{"formula": "a-GaZnO (Ga:Zn = 2:1)", "case": "O atom (bonded to 3 Ga; 2.69 Å from the defect) at an O vacancy holding two H (charge 0; as two H on metals; the missing O was bonded to 3 Ga; nearest metals Ga at 1.9 Å, Ga at 2.0 Å, Ga at 2.4 Å, Ga at 3.3 Å and Ga at 3.4 Å)", "xc": "r2SCAN meta-GGA", "remark": "such values missed their lab check; a learned potential made the glass", "oxygen-17 quadrupolar coupling C_Q [MHz]": 5.98, "asymmetry η_Q of the quadrupole coupling tensor": 0.26}